{"formula": "a-InGaZnO₄ (cooling rate 3 K/ps)", "case": "In atom (with a share of the trapped electrons; neighbours O at 2.04, 2.18, 2.23, 2.34 and 2.59 Å; nearest metal Zn at 2.65 Å; 2.31 Å from the defect) at an O vacancy (charge 0; the missing O was bonded to 1 In, 1 Ga and 2 Zn; nearest metals Zn at 1.4 Å, Zn at 1.7 Å, In at 2.3 Å, Ga at 2.7 Å and Ga at 3.1 Å)", "xc": "HSE06 ΔSCF on r2SCAN geometries", "remark": "not checked against measurements; a learned potential made the glass; includes a lasting rearrangement of the glass", "core-level In 3d binding-energy shift (relative to its element's mean in the defect-free film) [eV]": -0.67}